Simulation summary

formula & symmetry & system & method & remark & result \\
\hline
RuCpEt(CO)2 adsorbed on bare θ-TaN(0001), ending in Ta & - & coverage 1.12 per nm², intact & r2SCAN+rVV10 & partly dissociated, with a bond stretched by over 18%; the surface is metastable, as it has a lower form; at best metastable, as a reacted form is lower in r2SCAN+rVV10 & largest change in Ru-C bond length on adsorption 2.272 Å; largest change in C-C bond length on adsorption 0.129 Å \\
wurtzite-structure AlN containing 16.7 at.% zinc and 16.7 at.% zirconium relative to total cations & - & uniform switching path through layered-hexagonal, (0001) film, ε_biax = 0%, one quasirandom Al32Zn8Zr8N48 cell & HSE06 on r2SCAN+rVV10 geometries & not checked against measurements & switching barrier 311.1 meV per formula unit \\
α-Al2O3 & R-3c & Ga on Al's site next to Zr on Al's site, in its lowest form at each charge & r²SCAN & not checked against measurements & lowest principal value of the elastic dipole (positive if it expands the crystal) (charge -1, Fermi level at the valence band top) 22.7 eV; middle principal value of the elastic dipole (positive if it expands the crystal) (charge -1, Fermi level at the valence band top) 41.9 eV; highest principal value of the elastic dipole (positive if it expands the crystal) (charge -1, Fermi level at the valence band top) 41.9 eV \\
the reaction HCHO* → HCO* + H* on Si/Ti-terminated Ti5Si3(0001) & - & - & harmonic transition-state theory on optB88-vdW//rev-vdW-DF2 & the same calculation in rev-vdW-DF2 missed its lab check on barriers; the program warned about an electronic state & log10 of the forward rate constant in s⁻¹ (200 °C) 5.2; log10 of the forward rate constant in s⁻¹ (300 °C) 6.6; log10 of the forward rate constant in s⁻¹ (400 °C) 7.5; log10 of the backward rate constant in s⁻¹ (300 °C, per site at unit coverages) -4.0; log10 of the reaction probability per collision from the gas (300 °C) 0.0 \\
polar orthorhombic (Pca21) ZrO2 with La on 3.12% of the cation sites and V on 3.12% of the cation sites & - & stress-free, one quasi-random Zr30LaVO64 cell & r2SCAN+rVV10 & - & mean static permittivity (at fixed strain) 28.4; static permittivity along the long axis a (at fixed strain) 23.1; static permittivity along b (at fixed strain) 30.9; static permittivity along the polar axis c (at fixed strain) 31.3 \\
β-Ga2O3 & - & S_O, charge +1, spin 1/2, on the O site with 3 Ga at a mean 1.91 Å, about C1 symmetry, nucleus: Ga with 4 O at 1.82 to 1.87 Å, 2.98 Å from the atom with the most spin & PBEsol on HSE06 geometries & this charge is never the stable one; the isotropic part lacks core polarization & isotropic ⁶⁹Ga hyperfine coupling a -30.5 MHz; axial ⁶⁹Ga hyperfine coupling b (A∥ = a + 2b) -0.64 MHz \\
splitting of SiH3CH3* into CH3* and SiH3* on the silicon-terminated (10-12) face of NbSi2 already carrying 9.1 adsorbed chlorine atoms per square nanometer & - & surface cell area 1.53 nm² & harmonic transition-state theory on r2SCAN+rVV10//rev-vdW-DF2 & the same calculation in rev-vdW-DF2 missed its lab check on clean surfaces' barriers; the surface itself rearranges; an adsorbed state may be short-lived; the layer has a lower arrangement that the search missed; the layer rearranges into a lower form than its reference; the search may have missed a lower arrangement of the layer; may include a further rebuilding of the surface; only an estimate, as no saddle converged & log10 of the forward rate constant in s⁻¹ (200 °C) -4.6; log10 of the forward rate constant in s⁻¹ (300 °C) -2.1; log10 of the forward rate constant in s⁻¹ (400 °C) -0.4 \\
H interstitial in 5:1:6 (In:Ga:Zn) amorphous In-Ga-Zn oxide & - & averaged across sites & r2SCAN + transition-state theory & a learned potential made the glass; not checked against measurements; leaves out hops that are too fast for the theory, which lowers the mean & log10 of the lowest-barrier hop's rate per second (charge +1, the proton moves to another O, at 400 °C) 9.1 \\